DFT results

r2SCAN+U+rVV10 gives the cesium tin vanadium bromide CsSn2VBr8 (P-1, triclinic) an average spin moment per V atom including induced moments of 2 μB.
r2SCAN+U gives AlCrMgO4 spinel (Imma, orthorhombic) an average spin moment per Cr atom including induced moments of 3 μB.
r2SCAN+U predicts that the europium magnesium hydride EuMg2H6 (P4/mmm, tetragonal) has an average spin moment per Eu atom including induced moments of 7 μB.
r2SCAN predicts that K2IrBr6 (potassium hexabromoiridate) (C2/m, monoclinic) has an average spin moment per Ir atom including induced moments of 1 μB.
r2SCAN+U+rVV10 gives NaBiMnCl6 (P-31c) an average spin moment per Mn atom including induced moments of 5 μB.
r2SCAN+U+rVV10 predicts that the mercury iron chloride HgFe2Cl8 (C2/m, monoclinic) has an average spin moment per Fe atom including induced moments of 5 μB.
r2SCAN+rVV10 predicts that C6H8GdNO9S (P-1, triclinic) has an average spin moment per Gd atom including induced moments of 7 μB.
r2SCAN gives the lanthanum cobalt gallium sulfide La3CoGaS7 (P63, hexagonal) an average spin moment per Co atom including induced moments of 2.96 μB.